Simulation summary

At the HSE06-D3(BJ)//r2SCAN+rVV10 with a ωB97M-V cluster correction level, the etch step (*O)3Si(CF3) + HCl(g) → (*O)3SiCl + CHF3(g) (HCl replacing CF3) on hydroxylated (101) face of α-cristobalite (SiO2) bearing 4.9 Q³ silanols per nm² (cell area 1.63 nm²) (remark: r2SCAN+rVV10 missed its lab check on barriers) shows an energy barrier from the adsorbed reactants to the transition state of 2.94 eV.
At the rev-vdW-DF2//r2SCAN+rVV10 level, the reaction Si-H* + CoCp2 → Si-C5H5* + CoH(C5H5) (ligand's swap with surface hydrogen) on H-covered Si(100)-(2×1) at 1 ML (one H per dimer atom) (1.18 nm² supercell) (remark: not checked against measurements; a spin crossing wasn't calculated) shows an activation barrier from the adsorbed state of 1.39 eV, an apparent activation energy (TS relative to the separated reactants) of 0.82 eV, a reverse reaction barrier measured from an intermediate of 0.50 eV and an overall activation energy, largest rise from any state to a later one, with desorption included of 2.89 eV.
At the HSE06-D3(BJ)//r2SCAN+rVV10 level, the etch step (*Ge)(*GeF)GeF2 + HF(g) → (*Ge)GeF3 + *GeHF (HF breaking the Ge-Ge chain bond; once the site has reacted with 1 F2) on F-Ge(110) surface with each top Ge atom singly terminated (cell area 1.36 nm²) (remark: r2SCAN+rVV10 missed its lab check on barriers) shows an energy barrier from the adsorbed reactants to the transition state of 1.59 eV, an E(TS) − E(separated reactants) of 1.25 eV and a reverse barrier of 1.48 eV.
At the HSE06-D3(BJ)//r2SCAN+rVV10 level, the reaction N-Zr(NEtMe)3* + NH3 → N-Zr(NH2)(NEtMe)2* + HNEtMe (co-reactant's ligand exchange; following N-H* + Zr(NEtMe)4 → N-Zr(NEtMe)3* + HNEtMe; the grafted Zr is bonded to one NH and one NH2 of the surface) on β-Si3N4(0001) terminated with 6.0 NH2 and 6.0 NH groups per nm² (1.50 nm² supercell) (remark: r2SCAN+rVV10 missed its lab check on barriers) shows an activation barrier from the adsorbed state of 0.93 eV, an apparent activation energy (TS relative to the separated reactants) of 0.24 eV and a reverse reaction barrier relative to the adsorbed product state of 0.25 eV.